First-principles data

Task: estimate the r2SCAN+rVV10 result for sphalerite-type BeO with Zn occupying 41.7% of the cation sublattice (0 GPa, Be28Zn20O48 quasirandom supercell, single configuration).
Answer: Be effective coordination number 3.9, mean bond distance of Be to its bonded neighbours 1.671 Å, Zn effective coordination number 4.0, mean bond distance of Zn to its bonded neighbours 1.938 Å, O effective coordination number 3.3 and mean bond distance of O to its bonded neighbours 1.725 Å